First-principles data

Task: estimate the optB88-vdW result for CdGa4Bi4Te (R3m).
Answer: atomic volume 34.6 Å³ per atom

Task: estimate the LDA result for chalcopyrite ZnSnN2 (I-42d) (at 2.5 GPa).
Answer: lowest ω_opt(Γ) (< 0 if imaginary) 136.5 cm^-1

Task: estimate the MS2 result for HfSiC2 (P63mc) (remark: doubtful: it includes the strain energy of another functional's geometry).
Answer: ΔE_f 0.01 eV per atom

Q: What does r²SCAN give for Bi2SrO6 (P-31m) (pressurized to 3 GPa) (remark: without LO-TO splitting)?
A: The top zone-centre optical mode is 595 cm^-1.

Task: estimate the BLYP result for ZrHf2CN2 (P3m1) (remark: doubtful: it includes the strain energy of another functional's geometry).
Answer: ΔE_f -1.49 eV per atom

Task: estimate the N12 result for CuTiB (Cmcm) ((001)-plane biaxial strain: -2.25%).
Answer: atomic volume 10.4 Å³ per atom

Task: estimate the r2SCAN+D3(BJ) result for Ga2In2Se3Te (Cm) (+2% equibiaxial strain in (100), other strain components zero).
Answer: strain energy per atom 7.049 meV per atom and avg. in-plane stress (+ = tension) 1.891 GPa

Task: estimate the LDA result for IrCaLiH6 (F-43m).
Answer: lowest ω_opt(Γ) (< 0 if imaginary) 174.9 cm^-1, mean high-frequency relative permittivity 4.538, polarization-averaged long-wavelength refractive index 2.130 and Δn (n_e − n_o) 0.000

Q: What does EAM (force field) give for TaCu3 (Fm-3m) (remark: without LO-TO splitting)?
A: The top zone-centre optical mode is 237 cm^-1.

Q: What does GGA-PBEsol give for NbTaRb2O6 (R3m)?
A: The ΔE_f is -2.63 eV per atom.

Task: estimate the GGA-PBEsol result for Sn2AgCuSc2S6 (Cm) (-1% [100] uniaxial strain).
Answer: atomic volume 20.3 Å³ per atom

Q: What does HSE06 give for Ga5AlMg2Ba2 (C222)?
A: The theoretical energy band gap is 0.00 eV.